Computed values

Compound, Case, Functional, Remark, ΔE_form (ref. NH₃(g) and H₂(g)) [eV]
NH₂NH on Rh(211) in the presence of preadsorbed Cp (1.7 × 10¹⁴ cm⁻²), surface cell area 1.78 nm², r²SCAN+rVV10//rev-vdW-DF2, the same calculation in rev-vdW-DF2 missed its lab check on clean surfaces; the search may have missed a lower arrangement of the layer; the slab's lower magnetic state isn't used, 0.58